Computed values

SrWO₂Se (space group P4/mmm) was studied in PET-OMat-S (machine-learned potential), where its elastic constant C44 equals 13.09 GPa and its Poisson's ratio (Hill average) equals 0.330. LiAlMn4Se8 (space group F-43m) was studied in DFT (r2SCAN) (remark: not the ground state), where its volume equals 21.6 Å³ per atom.